Computed values

Compound, Symmetry, System, Method, Remark, Result
W(CO)6 adsorbed on the amorphous SiO2 surface carrying 4.1 OH per square nanometre, -, associative (non-dissociative) adsorption at 0.69 nm⁻², r2SCAN+rVV10, "this method missed its lab check; one small patch, and a learned potential made the glass; the surface is metastable, as it has a lower form", adsorption energy (negative if bound) -0.77 eV
the reaction CH3O* → HCHO* + H* on Al-terminated Al3Ta(110), -, -, harmonic transition-state theory on r2SCAN+rVV10//rev-vdW-DF2, the same calculation in rev-vdW-DF2 missed its lab check on barriers, log10(k_f/s⁻¹) at 200 °C -7.2; log10(k_f/s⁻¹) at 300 °C -3.9; log10(k_f/s⁻¹) at 400 °C -1.5; log10 of the reverse reaction rate per site in s⁻¹ at unit coverages and 300 °C 7.4
amorphous InGaZnO4 of low density (4.75 g/cm³), -, "In atom (bonded to 5 O; 3.92 Å from the defect) at an O vacancy holding one H (charge -1; as H on metal; the missing O was bonded to 3 In; nearest metals In at 2.0 Å, In at 2.6 Å, In at 2.9 Å, Zn at 3.1 Å and In at 3.6 Å)", LAK on r2SCAN geometries, "such values missed their lab check, which had only other elements; a learned potential made the glass; metals trap two of the electrons, and in HSE06 such forms are almost never as stable as charge +1", nuclear quadrupole interaction constant C_Q(¹¹⁵In) 231 MHz
"HfO2:Ga,Nb (12.5 and 12.5 cat%, respectively) in the monoclinic P21/c phase", -, "0 GPa, Hf24Ga4Nb4O64 quasirandom supercell, single configuration", DFT (PBEsol), not checked against measurements, short lattice constant of the pseudocubic cell 5.054 Å; intermediate pseudocubic lattice parameter 5.098 Å; longest pseudocubic lattice parameter 5.277 Å
transformation of HCl plus GeH3(OH) into H2O plus GeH3Cl under aqueous conditions, -, "un-ionized molecules at 1 M in pure water, without explicit solvation", DLPNO-CCSD(T)/CBS//B3LYP-D4 plus ωB97M-V/SMD solvation, checked against only a few measurements, Gibbs free energy of reaction at 25 °C -50.0 kJ mol⁻¹
third transition state in the aqueous cleavage of the Si-O bond of Si(OH)2F-OSiH3 (a cluster model of SiO2) by H2O2 (keeping its O-O bond), -, "3 further explicit waters, etchant at 1 mol/L, associative path; at this point: Si-O breaks", B3LYP-D4/C-PCM, -, silicon–oxygen separation along the bond to the leaving group 2.305 Å; magnitude of the imaginary frequency ν‡ 143 1/cm
a free-standing (110) film of 16 cation layers cut from monoclinic (P21/c) Hf0.5Zr0.5O2, -, "Hf and Zr in alternate planes, bare", r2SCAN+rVV10, this method missed its lab check, "(d_1,2 − d_bulk)/d_bulk for cation planes numbered from the face with higher E_vac -16.5 %; (d_2,3 − d_bulk)/d_bulk for cation planes numbered from the face with higher E_vac 7.2 %; (d_3,4 − d_bulk)/d_bulk for cation planes numbered from the face with higher E_vac -4.3 %; (d_4,5 − d_bulk)/d_bulk for cation planes numbered from the face with higher E_vac 1.6 %; (d_5,6 − d_bulk)/d_bulk for cation planes numbered from the face with higher E_vac -0.9 %; (d_6,7 − d_bulk)/d_bulk for cation planes numbered from the face with higher E_vac 0.3 %"
"indium zinc oxide (amorphous, 5 In per 1 Zn)", -, "In atom (bonded to 6 O; 2.92 Å from the defect) at interstitial H (charge +1; as a hydroxyl; nearest metals Zn at 2.2 Å, In at 2.5 Å, In at 2.5 Å, Zn at 2.7 Å and In at 2.8 Å)", DFT (r2SCAN), "such values missed their lab check, which had only other elements; a learned potential made the glass", nuclear quadrupole interaction constant C_Q(¹¹⁵In) 114 MHz; electric field gradient asymmetry parameter 0.60
bare Co(0001) surface, -, "reaction MoO2Cl2 → MoO2Cl* + Cl* at a full inhibitor layer of acetic acid (bound by AcOH → C2H3O2* + ½ H2; 6.8 per nm²), surface cell area 1.47 nm²", r2SCAN+rVV10, not checked against measurements; the top may be a constrained point on the way into the layer, E_TS relative to the separated reactants 0.08 eV
O loss from RhO(acac)* to give Rh(acac)* and O* on Rh(111), -, acac: acetylacetonate, rev-vdW-DF2, this method missed its lab check, "forward barrier E_a,fwd, referenced to the adsorbed reactant 0.53 eV"
"O-site vacancy in amorphous quaternary In–Ga–Zn–O, In:Ga:Zn = 5:1:3", -, -, HSE06 (relaxed in HSE06), a learned potential made the glass; not checked against measurements, "site-to-site spread (SD) of the lowest single-jump vacancy barrier, q = +2 0.35 eV"
third intermediate in the aqueous cleavage of the Ge-O bond of Ge(OH)F2-OGe(OH)3 (a cluster model of GeO2) by acid hydrolysis with H3O⁺, -, "3 further explicit waters, etchant at 1 mol/L, associative path; at this point: adduct", ωB97M-V/SMD//B3LYP-D4, -, WBI(Ge–O_leaving) 0.45; charge of the central Ge in Knizia's intrinsic atomic orbital scheme 1.81 e; partial charge on the leaving oxygen from intrinsic atomic orbital analysis -0.80 e
cubic W, Im-3m, "freestanding 3.01 nm thick membrane with (100) surface orientation, made, 19 ML thick", PBEsol + non-self-consistent spin-orbit coupling on rescaled r2SCAN geometries, -, "electronic density of states at the Fermi energy, N(E_F) 0.570 states/(eV atom)"
"gallium zinc oxide (amorphous, 1 Ga per 1 Zn)", -, "Zn atom (bonded to 4 O at 1.95 to 2.08 Å) (the higher in coupling of 2 such), pristine, quenched model 2", LAK on r2SCAN geometries, such values missed their lab check; a learned potential made the glass, ⁶⁷Zn quadrupole coupling C_Q (eQV_zz/h) 31.5 MHz
"Si dangling bond back-bonded to one Ge, one O and one Si near the interface of HfO2/SiO2 on Si0.75Ge0.25(001) pseudomorphically strained to Si", -, "0.6 Å into the Si0.75Ge0.25 from interface 1, the upper (001) face of Si0.75Ge0.25 against SiO2, total charge 0, reaction: Si• + HF → Si-F + H", LC-ωPBE, "one path at one site in one model; the released atom ends up bonded, not free; an end point may not be fully relaxed; not checked against measurements", saddle-point energy relative to the neutral dangling bond and HF at infinite separation 1.33 eV; final-state energy relative to the isolated neutral dangling bond and gas-phase HF -0.84 eV; energy of the separated products relative to the separated reactants -0.20 eV
a-HfO2 with 6.7 F/nm², -, "reaction Hf(OCH3)3* + F* + Si(CH3)3(OCH3)(g) → Hf(OCH3)4* + SiF(CH3)3(g) at a top Hf atom (originally bonded to 5 F and 1 O), 1.19 nm² supercell", rev-vdW-DF2//r2SCAN+rVV10, "not checked against measurements; one patch of a glass that a learned potential made; the surface is metastable, as it has a lower form", ligand-uptake reaction energy -0.22 eV
"AlN(0001), with NH2 on three in four of the top Al atoms and NH3 on the rest, carrying the product of N-H* + RuO4 → N-RuO3(OH)*", -, "reaction RuO3(OH)* + H2 → (RuO3(OH)·H2)* (with its H-H bond parted), surface cell area 1.00 nm²", r2SCAN+rVV10, not checked against measurements; a higher saddle may lie on the way; the polar slab has an unscreened field; the reference surface relaxed to a lower form; the surface rearranged as it relaxed, E_TS relative to the separated reactants 0.43 eV; maximum barrier from a local minimum on the reaction path 0.47 eV
HfF4(100) slab, -, "reaction Hf(OCH3)4* → Hf vacancy + Hf(OCH3)4(g) at a top Hf atom (originally bonded to 6 F), 1.52 nm² supercell", HSE06-D3(BJ)//r2SCAN+rVV10, not checked against measurements; a state may be metastable, energy cost of releasing the etch product from the surface into the gas phase 3.82 eV
atomic Si adsorbed on Si-terminated NiSi2(111), -, -, optB88-vdW//rev-vdW-DF2, the same calculation in rev-vdW-DF2 missed its lab check, ΔE_f [SiH4(g)/H2(g) reference] -0.09 eV
bare Ag(111), -, "ordered monolayer of the thiol C12H10S (R-SH → RS* + ½ H2, R = biphenyl-4-yl), 3.97 molecules per nm², 2 per cell", r2SCAN+rVV10 on rev-vdW-DF2 geometries, this kind of calculation missed its lab check; without the metal adatoms that real thiolates bind; such changes were mostly too negative, work function shift ΔΦ on coating -0.54 eV
ZrC, Fm-3m, "(211) surface, 15.4 Å slab, relaxed in the 1×1 cell, a cut that shares one atomic plane's atoms between the two sides, with C outermost on one side and Zr on the other, on the side cut with C outermost, for the Zr atom 0.75 Å below the outermost atom", DFT (r2SCAN), "may depend on the slab's thickness; a molecule has left the face, so the crystal has begun to decompose; r2SCAN probably overstates the clean faces' magnetism", outward relaxation relative to the bulk-terminated position -0.17 Å; magnitude of the lateral shift from the unrelaxed bulk position 0.11 Å; QTAIM atomic charge 1.78 e; shortest Zr-C interatomic distance 2.191 Å; atomic moment μ_at 0.01 μ_B
bare Mo(110), -, "tetrakis(dimethylamido)molybdenum adsorbed on a full inhibitor layer of bis(dimethylamino)dimethylsilane (bound by SiMe2(NMe2)2 → SiC6H17N2* + ½ H2; 2.0 per nm²), 1.54 nm² cell", optB88-vdW//r2SCAN+rVV10, not checked against measurements; its electronic state is in doubt, E_ads of the molecule (negative = bound) -0.72 eV
polar orthorhombic Hf0.5Zr0.5O2 (space group Pca2_1) with 6.25% of the cations replaced by Ge and 6.25% by Ti, -, "fully relaxed (zero stress), one Hf14Zr14Ge2Ti2O64 SQS realization, single ferroelectric domain, Voigt axes 1 ∥ long lattice vector and 3 ∥ P counted from fluorite", r2SCAN+rVV10, "not checked against measurements; uncertain, as one strain is very soft", piezoelectric strain constant d31 -11.2 pm/V; piezoelectric strain constant d32 -2.3 pm/V; piezoelectric strain constant d15 -8.7 pm/V; piezoelectric strain constant d24 10.3 pm/V
gas-phase ion-pair formation e⁻ + GeH3(OSiMe3) → GeH2(OSiMe3)⁺ + H⁻ + e⁻, -, -, r2SCAN-D4//ωB97X-D3(BJ), not checked against measurements, reaction threshold energy from thermochemistry at 0 K 9.82 eV
cubic ScRh3B, Pm-3m, r2SCAN-optimized geometry, HSE06 + Boltzmann transport with a constant relaxation time, the same calculation in r2SCAN missed its lab check on Hall coefficients for a constant mean free path, ordinary Hall coefficient R_0 in the weak-field limit at 295 K (negative for electron-like carriers) 1.91 ×10⁻¹⁰ m³/C
wurtzite GaN with Lu on 50% of the cation sites, -, "stress-free, one quasi-random Ga24Lu24N48 cell, lowest unconstrained path found for polarization reversal in 48 formula units", HSE06 on r2SCAN+rVV10 geometries, not checked against measurements, "transition-state energy for polarization switching, relative to the initial polar state 51.9 meV per formula unit"
cubic Al3Lu, Pm-3m, "random vacancies on the Lu sublattice, Lu-site fraction 23%, overall site fraction 5.8/100", LDA on PBEsol geometries, -, "electronic density of states at the Fermi energy, N(E_F) 0.30 states/(eV atom)"
an isolated pair of neutral Ni and Lu atoms, -, lowest electronic state found, scalar-relativistic r2SCAN, -, splitting between the two lowest-energy electron configurations found (R = 1.1 Å) 0.55 eV; splitting between the two lowest-energy electron configurations found (R = 1.2 Å) 0.34 eV; splitting between the two lowest-energy electron configurations found (R = 1.3 Å) 0.13 eV; splitting between the two lowest-energy electron configurations found (R = 1.4 Å) 0.07 eV; splitting between the two lowest-energy electron configurations found (R = 1.5 Å) 0.27 eV; splitting between the two lowest-energy electron configurations found (R = 1.6 Å) 0.45 eV
the gas-phase dissociative ionization e⁻ + TiH2Cl2 → TiHCl2⁺ + H + 2 e⁻, -, -, B2GP-PLYP-D3(BJ)//ωB97X-D3(BJ), not checked against measurements; a ground state's spin is unsure, reaction threshold energy from thermochemistry at 0 K 10.78 eV
decomposition of surface-bound CO into carbon and O adatoms on Ir(211), -, -, optB88-vdW//rev-vdW-DF2, the same calculation in rev-vdW-DF2 missed its lab check, "forward barrier E_a,fwd, referenced to the adsorbed reactant 2.17 eV; transition-state energy relative to the gas-phase reactant -0.23 eV"
Mg at the [1-10]-tilt Σ11 (113) symmetric grain boundary in fcc Cu, -, "substitutional solute on the Cu site, 1.18 atoms nm⁻²", PBEsol + Landauer transport, the same calculation in r2SCAN missed its lab check on pure metals' clean boundaries; may not be converged, change in specific resistance relative to the clean grain boundary 0.0068 fΩ m²; RA product 0.0719 fΩ m²; average electron reflection coefficient 7.56 %; conductance per area from the Landauer formula 1.051 ×10¹⁵ S/m²
amorphous Si3N4 with 4.3×10¹⁴ cm⁻² NH2 and 4.3×10¹⁴ cm⁻² NH, -, "reaction [C5H7O2]* + Mo(CO)6 → [C5H7O2]Mo(CO)5* + CO at a full inhibitor layer of acetylacetone (enol) (bound by Hacac + NH2* → C5H7O2* + NH3; 3.4 per nm²), less one molecule per cell,, surface cell area 1.16 nm²", HSE06-D3(BJ)//r2SCAN+rVV10, not checked against measurements; an unconfirmed saddle; its edge-sharing tetrahedra may be unusually reactive; one patch of a glass that a learned potential made; the slab has a lower form, "E_TS relative to the separated reactants 0.74 eV; E_TS − E_IS, with the adsorbed state as initial state (IS) 1.36 eV"